GaCd3 (#166) / LDA / density of electronic states g(E) within roughly 0.2 eV on either side of the Fermi level: 0.364 states/eV per atom / average band velocity magnitude at E_F: 9.232 10⁵ m/s
Ga2AgTi (#225) / PBE / longitudinal wave speed c_L in a polycrystal: 3.871 km/s / shear sound speed (polycrystalline): 1.412 km/s / elastic Debye temperature θ_D: 186.5 K
LiMnSeTe (Cm), -1.5% uniaxial strain along [100] / PBEsol / a-axis lattice constant: 7.648 Å / b lattice parameter: 3.319 Å / c lattice constant: 8.149 Å / density: 4.649 g/cm^3 / mean distance to the closest neighbouring atom: 2.503 Å / minimum first-shell coordination distance d_min of Se: 2.433 Å
AgMnAs (P4/nmm) / PET-OMat-S (machine-learned potential) / lowest zone-center optical phonon frequency (negative if imaginary): 18.30 cm^-1
ZnCd3S3Se (#6) / r²SCAN / V/N: 25 A^3/atom
TiTaAl4 (Amm2), -3% uniaxial strain along [010] / PET-MAD-S 1.6 (machine-learned potential) / V/N: 16 A^3/atom
Al3Cu3Ru4 (#12), biaxially strained by -1.5% in the (001) plane / r²SCAN / a-axis lattice constant: 14.69 Å / b lattice parameter: 2.929 Å / c lattice constant: 6.101 Å / density: 8.753 g/cm^3 / mean distance to the closest neighbouring atom: 2.504 Å / minimum first-shell coordination distance d_min of Al: 2.511 Å
AlScAs2 (#156), at 4 gigapascals / PBE / V/N: 25 A^3/atom